crystal	symmetry	theory	remark	top zone-centre optical mode [cm-1]
Sc5AsSe4	Immm	PBEsol	without LO-TO splitting	265
AgRu5Y6	Immm	PET-MAD-S 1.6 (machine-learned potential)	without LO-TO splitting	204
PtRhScY	P4mm	PET-OMAD-S (machine-learned potential)	without LO-TO splitting	259
CoMoGe4	Pmc21	PET-OMat-S (machine-learned potential)	without LO-TO splitting	262
Ba3MoO6	C2/m	PET-OMat-S (machine-learned potential)	without LO-TO splitting	710
GaZnAu6Ba2	R-3m	PBEsol	without LO-TO splitting	257
BiIn2Au2	Cmc21	PBEsol	without LO-TO splitting	141
BiSn3Au6	Cmc21	PET-MAD-S 1.6 (machine-learned potential)	without LO-TO splitting	154
CrAs2	Cmc21	PBEsol	without LO-TO splitting	299
Pt2Ti2Mg	P4/mbm	MACE-MPA-0 (machine-learned potential)	without LO-TO splitting	283
ordered Cd0.8Zn0.2S0.8Te0.2	Imm2	PET-OMat-S (machine-learned potential)	without LO-TO splitting	274
La3Zn2Al	P4/mmm	PET-OMat-S (machine-learned potential)	without LO-TO splitting	202
PdLi2Br6	P-31m	SevenNet-l3i5+D3(BJ) (machine-learned potential)	without LO-TO splitting	276
Cu3NiCo3	Imm2	EAM (force field)	without LO-TO splitting	302
CuCa3N2O	P4/mmm	PBEsol	without LO-TO splitting	687
ordered Cd0.8Hg0.2S	Imm2	WC	without LO-TO splitting	301
Ga2CuBa	Cmcm	PBEsol	without LO-TO splitting	212
Cu4Co3	R3m	MACE-MPA-0 (machine-learned potential)	without LO-TO splitting	242
LiBeAs	P63mc	MACE-MPA-0 (machine-learned potential)	without LO-TO splitting	464
NiFe4Mn	Amm2	PET-OMat-S (machine-learned potential)	without LO-TO splitting	297
ordered W0.6Mo0.4S1.2Se0.8	Cm	PET-OMat-S+D3(BJ) (machine-learned potential)	without LO-TO splitting	430
PdCo4Fe5	P4/m	PBEsol	without LO-TO splitting	286
ordered CdS0.2Se0.2Te0.6	R3m	PBEsol	without LO-TO splitting	269
Mg3ZnAl3	P63/m	PBEsol	without LO-TO splitting	300